Calculated properties

PBEsol predicts that TiCr₂NbO₈ in C222, no. 21 (external pressure of 4.5 GPa) has a density of states N(E) averaged over approximately E_F ± 0.4 eV of 0.302 states/eV per atom, a DOS spin polarization near E_F of 97.83 % and a maximum local spin moment of 2.337 Bohr magnetons. r2SCAN gives plutonium disilicide (PuSi₂) in P6/mmm, no. 191 (remark: not the ground state; doubtful: the cell isn't fully relaxed) a minimum optical phonon frequency ω_min at the Γ point (imaginary modes negative) of 93.73 1/cm. MS1 gives Cd3MnS3Se in Amm2 (+2% biaxial strain in the (001) plane, other dimensions held) a maximum local spin moment of 4.449 Bohr magnetons. In the lab, Sc2O3 (Ia-3) shows a band gap of 5.7 eV. GW (G₀W₀@PBE) predicts that A-type scandia has a calculated band gap of 5.42 eV. PBEsol predicts that InAl₅PSb₅ in P3m1, no. 156 has a G_VRH of 27.40 GPa, a Young's modulus (Voigt–Reuss–Hill average) of 70.41 GPa, an elastic stiffness coefficient c11 of 94.07 GPa, an elastic stiffness coefficient c12 of 37.10 GPa, an elastic stiffness coefficient c13 of 30.32 GPa and an elastic stiffness coefficient c33 of 107.0 GPa. LDA gives Nb₃Ru₄Al in R3̄m, no. 166 (remark: doubtful: it includes the strain energy of another functional's geometry) an enthalpy of formation of -0.35 eV atom⁻¹. r2SCAN predicts that copper(II) chromate (CuCrO₄) in Cmcm, no. 63 (uniaxial strain ∥ [100]: +1.6%) has a DOS spin polarization near E_F of -94.49 %, a maximum local spin moment of 0.653 Bohr magnetons, a strain energy of 1.298 meV/atom and a uniaxial normal stress (compression negative) of 2.315 GPa. HSE06 gives Rb2CdSnTe4 in I-42m a V/N of 37.8 Å³ per atom. M06-SX predicts that Ga₂AlAs₂P in P3m1, no. 156 has a calculated smallest direct gap of 1.796 eV. PET-MAD-S 1.6 (machine-learned potential) gives YTaIr₂Sb₂ in Pmn2₁, no. 31 (remark: without LO-TO splitting) a highest-frequency Γ mode without LO–TO splitting of 216 1/cm. PBEsol gives Hf₆InBi in Pm3̄, no. 200 (in the Ti₆InBi lattice) a bulk elastic modulus of 234 GPa. PBEsol gives BaYSe2F in P4/mmm an enthalpy of formation of -2.55 eV atom⁻¹.